Simulation summary

trigonal MoTa₂ (space group P3̄m1), neutral molybdenum vacancy, 36-atom cell, Ta-rich growth conditions
functional: PET-OMAD-S (machine-learned potential)
energy of formation: 3.05 eV

orthorhombic Sn₃GeO₈ (space group Immm), (0 1 0)-oriented surface, 9.9 Å thin film
functional: HSE
conduction band minimum below the vacuum level: 6.29 eV

Hf3Zr4TiN8 (space group R-3m), O substituting for N (next to 3 Hf and 3 Zr), 1 in 16
functional: HSE
mean density of states in a window of roughly ±0.4 eV centred on E_F: 0.288 states/eV per atom

monoclinic Sn₄GeTe₅ (space group C2/m), neutral tin antisite on the tellurium site (site 2 of 3), 30-atom host supercell, chemical potentials taken from the elemental phases
functional: HSE
remark: doubtful: it includes the strain energy of another functional's geometry
energy of formation: 1.45 eV

monoclinic ZnTlCl₃ (space group Cc), neutral chlorine vacancy (site 2 of 3), simulation box of 30 atoms
functional: r²SCAN
total magnetic moment per cell: 1 Bohr magnetons
largest local magnetic moment (spin contribution): 0.154 Bohr magnetons

kesterite SnZnCu₂Se₄, zirconium dopant on a copper site (site 2 of 2), substituted fraction x = 1/10
functional: r²SCAN
remark: doubtful
substitution energy E_sub: -0.41 eV

In₃Yb, (111)-oriented film, thickness ~8 Å, Sn replacing the outermost In atoms
functional: GGA-PBEsol
work function: 3.96 eV

BaPt3 (space group C2/m)
functional: HSE
mean density of states in a window of roughly ±0.4 eV centred on E_F: 0.423 states/eV per atom

tetragonal Pt₄Mo (space group I4/mmm), silver dopant on a platinum site (next to 12 Pt), 12.5% Ag doping
functional: HSE
mean density of states in a window of roughly ±0.4 eV centred on E_F: 0.629 states/eV per atom

orthorhombic NiPt₃RhW (space group Cmcm), (1 1 0)-oriented surface, 8.1 Å thin film
functional: TM
magnetic moment: 0.13 μB/atom

MgGeSb2 (space group P3m1), (11-20) surface, 6.6 Å film
functional: WC
remark: doubtful: it includes the strain energy of another functional's geometry
surface formation energy: 0.32 J/m^2

PtPd2Al (space group I4/mcm), (101) surface, 11.1 Å film
functional: r2SCAN+SOC
mean density of states in a window of roughly ±0.2 eV centred on E_F: 0.557 states/eV per atom

CsAuI4O12 (space group C2), neutral I vacancy (site 2 of 2), 36-atom cell, from the pure elements
functional: GGA-PBEsol
energy of formation: 2.94 eV

BiGaO3 (space group P21/c)
functional: HSE
V/N: 14.7 Å³ per atom

anti-CdCl2-type Cs₂O (space group R3̄m), (112̄0)-oriented surface, 6.2 Å thin film
functional: LDA
IP: 2.69 eV

rhombohedral Al₃AgTi₂ (space group R3̄m)
functional: GGA-PBEsol
unit-cell parameter a: 5.181 Å
c-axis length: 12.34 Å

orthorhombic VAg₂BaS₄ (space group I222)
functional: SevenNet-l3i5 (machine-learned potential)
V/N: 24.2 Å³ per atom

Pb3Sn3SeTe5 (space group P2/m), Bi substituting for Pb (next to 6 Te), 1 in 6
functional: HSE
theoretical E_LUMO − E_HOMO: 0.000 eV

hexagonal CuNiSr₂P₂ (space group P6̄m2)
functional: r²SCAN
mean density of states in a window of roughly ±0.2 eV centred on E_F: 0.362 states/eV per atom

monoclinic Al₃Ag₈ (space group C2/m), (0 0 1)-oriented surface, 10.1 Å thin film
functional: MS1
work function: 4.14 eV

tetragonal Al₅CoMn₄ (space group P4/mmm), (1 1 0)-oriented surface, 5.8 Å thin film
functional: GGA-PBEsol
mean density of states in a window of roughly ±0.2 eV centred on E_F: 0.874 states/eV per atom
spin polarization P close to the Fermi level: -17.29 %
largest local magnetic moment (spin contribution): 2.951 Bohr magnetons

orthorhombic ZnCa₃O₄ (space group Pmn2₁)
functional: vdW-DF3-opt1
theoretical largest E_g near the Fermi energy: 2.408 eV
theoretical E_LUMO − E_HOMO: 2.408 eV

Sc4GaTe2Se (space group P2/m)
functional: vdW-DF-C09
mean density of states in a window of roughly ±0.4 eV centred on E_F: 0.431 states/eV per atom

tetragonal PtCo₂Fe (space group I4̄m2), (1 0 0)-oriented surface, 3.6 Å thin film
functional: GGA-PBEsol
surface formation energy: 2.62 J/m^2